Calculated properties

r²SCAN predicts that PbSO3 in P21/m has a bulk modulus of 61 GPa.

r²SCAN+rVV10 gives Fe1 Mn1 Sb6 in C2/m a Mn-site μ_spin magnitude (incl. SOC) of 3.42 Bohr magnetons, a Fe-site μ_spin magnitude (incl. SOC) of 0.30 Bohr magnetons and a total ms (with SOC) of 3.01 μB per formula unit.

r²SCAN+rVV10 gives CaYbSbI in R3m a 450 nm reflectance of 28 %, a 550 nm reflectance of 28 %, a 633 nm reflectance of 26 % and a 650 nm reflectance of 25 %.

r²SCAN gives As1 Fe2 P3 in Pm a r2SCAN band gap without spin-orbit coupling of 0.52 eV.

r²SCAN predicts that C5 Hf4 Ti1 in I4/m has an interband ε2 at 0.5 eV of 27, an interband ε2 at 0.75 eV of 32, an interband ε2 at 1 eV of 26, an interband ε2 at 1.25 eV of 20, an interband ε2 at 1.5 eV of 17 and an interband ε2 at 2 eV of 15.

r²SCAN predicts that MgBe2Se3 in Cc has an elastic tensor component C11 of 123 GPa, an elastic tensor component C12 of 46.8 GPa, an elastic tensor component C13 of 33.3 GPa, an elastic tensor component C22 of 125 GPa, an elastic tensor component C23 of 37.5 GPa and an elastic tensor component C33 of 122 GPa.

r²SCAN gives Ca2 La1 N1 Sn1 in P4/mmm an interband ε2 at 0.5 eV of 12, an interband ε2 at 0.75 eV of 10, an interband ε2 at 1 eV of 8.9, an interband ε2 at 1.25 eV of 8.2, an interband ε2 at 1.5 eV of 7.8 and an interband ε2 at 2 eV of 8.6.

r²SCAN predicts that La3RuN in Pnma has an interband ε2 at 3 eV of 13 and an interband ε2 at 5 eV of 6.9.